1. SrSnTeO6 [P312], (11-20) surface, 10.7 Å film: r2SCAN meta-GGA surface energy γ 1.33 J m-2
2. Ga<sub>4</sub>NP<sub>2</sub>As(11-20) [P3m1], film 7.4 angstroms in thickness: HSE06 hybrid DFT (remark: doubtful: it includes the strain energy of another functional's geometry) surface energy γ 0.33 J m-2